First-principles data

Compound  System  Method  Remark  log10 uptake rate on Mo(110) minus log10 uptake rate on Si3N4 at 250 °C  log10 uptake rate on Mo(110) minus log10 uptake rate on Si3N4 at 400 °C  log10 uptake rate on Mo(110) minus log10 uptake rate on Si3N4 at 550 °C
Mo(110) (bare) against a-Si3N4 terminated by NH2 at 4.3 per nm² and NH at 4.3 per nm²  initial uptake of MoCl5 after the inhibitor trimethoxy(phenyl)silane (100 Pa; a full layer wherever it stays), precursor supplied at 10 Pa  transition-state theory on optB88-vdW//r²SCAN+rVV10 (no better than guessing on published processes)  r2SCAN+rVV10 missed its lab check on sticking probabilities; first steps on ideal surfaces, not a film's selectivity; one patch of a glass that a learned potential made; the slab has a lower form; this approach missed its lab check on selectivity; uptake on Mo(110) may be too high; uptake on Si3N4 may be too high  0.0  0.0  0.4